[r2SCAN+rVV10] Mg2CdAs2 (space group Pm): formation energy = -0.5 eV/atom
[r2SCAN+U] Co1 F3 (space group I4_1/a): calculated band gap = 2.3 eV
[r2SCAN+U] Ca5 F38 Ge2 Ti5 (space group P-1): volume = 15 Å³/atom
[PBE] Li3(SO4)Br (space group R3m): density = 2.65 g/cm³, energy above competing phases = 47 meV/atom, cohesive energy = 4.20 eV/atom